Q: What does rev-vdW-DF2 give for Cl on Se's site beside a vacancy of Se in the same plane in free-standing monolayer 2H-WSe2 (remark: not checked against measurements)?
A: The pair binding energy (energy released on pairing) for neutral pair from neutral constituents is 0.51 eV.

Q: What does PBE0-D3(BJ)//ωB97X-D3(BJ) give for the gas-phase dissociative electron attachment e⁻ + Ru(CO)3(OH2) → Ru(CO)2(OH2)⁻ + CO (remark: not checked against measurements)?
A: The thermodynamic threshold energy at 0 K is 0.87 eV.

Q: What does PBE0-D3(BJ)//ωB97X-D3(BJ) give for the reactant complex of the gas-phase ligand exchange Mo(CH2CHCH2)Cp(CO)2 + AlH3 → MoHCp(CO)2 + AlH2(CH2CHCH2) (spin multiplicity 1) (remark: not checked against measurements)?
A: The relative enthalpy at 298 K (vs. separated reactants) is -58.8 kJ/mol.

Task: estimate the DFT (r2SCAN) result for a Zn atom (bonded to 5 O; 3.72 Å from the defect) at an O vacancy holding one H (charge -1; as H on metal; the missing O was bonded to 2 In and 1 Ga; nearest metals In at 1.8 Å, Ga at 2.1 Å, In at 2.4 Å, In at 3.5 Å and Ga at 3.5 Å) in a-InGaZnO<sub>4</sub> cooled at a rate of 270 × 10¹² K/s (remark: such values missed their lab check; a learned potential made the glass; it may ionize in a larger cell; metals trap two of the electrons, and in HSE06 such forms are almost never as stable as charge +1).
Answer: ⁶⁷Zn quadrupole coupling C_Q (eQV_zz/h) 16.1 MHz and quadrupolar asymmetry parameter η<sub>Q</sub> 0.62